Simulation summary

When a (10-11)-oriented surface of O14 Pb1 Ti3 Y4 (space group R-3m, #166) is calculated with DFT-r2SCAN (remark: may be polar), the specific surface energy is 1.29 J/m². When Ge1 Y1 Zr1 (space group I4/mmm, #139) is calculated with DFT-r2SCAN, the ΔE$_{f}$ is -0.79 eV/atom. When Be1 Cd1 P4 Sn2 (space group I-42m, #121) is calculated with derived from HSE06, and from the study of doping limits (r²SCAN, against HSE06's band edges), the energy difference between the n-type and p-type doping limits is 1.31 eV. When Mg2 O5 Te1 (space group C2/c, #15) is calculated with DFT-HSE06, the net magnetic moment μ is 0.00 μB per atom.